DFT results

Task: estimate the r2SCAN-D4//ωB97X-D3(BJ) result for the gas-phase reactant complex for MoO₂Br₂ + Si(OH)(CH₃)(OSiH₃)₂ → MoO(OSi(CH₃)(OSiH₃)₂)(OH)Br₂ (singlet; second reactant: a molecular model of a silanol beside a methyl; surface modeled: a low-k organosilicate) (remark: not checked against measurements).
Answer: ΔH(298 K) relative to separated reactants -38.7 kJ mol⁻¹

Task: estimate the PBE0-D3(BJ)//ωB97X-D3(BJ) result for the reactant complex of the gas-phase ligand exchange Pt(CH3)3Cp + BH3 → PtH(CH3)2Cp + BH2CH3 (singlet state) (remark: not checked against measurements).
Answer: ΔH(298 K) relative to separated reactants -63.1 kJ mol⁻¹

Task: estimate the ωB97M-V//ωB97X-D3(BJ) result for the reactant complex of the gas-phase reaction Al(CH3CH(CH3)O)(CH3)2 + Si(NH2)4 → Al(CH3CH(CH3)O)(CH3)(NH2) + Si(CH3)(NH2)3 (singlet; second reactant: a molecular model of an amino group; surface modeled: silicon nitride) (remark: not checked against measurements).
Answer: ΔH(298 K) relative to separated reactants -116.6 kJ mol⁻¹

Task: estimate the ωB97M-V//ωB97X-D3(BJ) result for an intermediate in the gas-phase ligand-exchange reaction Nb(CH₃O)₅ + AlH₃ → NbH(CH₃O)₄ + AlH₂(CH₃O) (singlet state, old and new bonds both present) (remark: not checked against measurements).
Answer: ΔH(298 K) relative to separated reactants -167.0 kJ mol⁻¹

Task: estimate the PW6B95-D3(BJ)//ωB97X-D3(BJ) result for the reactant complex of the gas-phase abstraction Al(CH3CH(CH3)O)(CH3)2 + CH3 → Al(CH3CH(CH2)O)(CH3)2 + CH4 (multiplicity: doublet) (remark: not checked against measurements).
Answer: ΔH(298 K) relative to separated reactants -28.0 kJ mol⁻¹

Task: estimate the PW6B95-D3(BJ)//ωB97X-D3(BJ) result for the reactant complex of the gas-phase reaction Ru(dmbd)(CO)2 + cyclo[NHSiH2NHSiH2] → RuH(cyclo[NSiH2NHSiH2])(dmbd)(CO)2 (singlet; second reactant: a molecular model of a silazane ring of two Si; surface modeled: silicon nitride; dmbd: 2,3-dimethylbutadiene) (remark: not checked against measurements; a structure keeps a stray imaginary mode).
Answer: ΔH(298 K) relative to separated reactants -115.8 kJ mol⁻¹

Q: What does r2SCAN-D4//ωB97X-D3(BJ) give for an intermediate of the gas-phase ligand exchange Pt(MeCp)(CH3)3 + AlH(CH3)2 → PtH(MeCp)(CH3)2 + Al(CH3)3 (singlet state, old and new bonds both present) (remark: not checked against measurements)?
A: The ΔH(298 K) relative to separated reactants is -51.0 kJ mol⁻¹.

Q: What does ωB97M-V//ωB97X-D3(BJ) give for the product complex of the gas-phase abstraction IrCl3 + SiH3 → IrCl2 + SiH3Cl (quartet) (remark: not checked against measurements; strong spin-orbit coupling is left out)?
A: The ΔH(298 K) relative to separated reactants is -250.0 kJ mol⁻¹.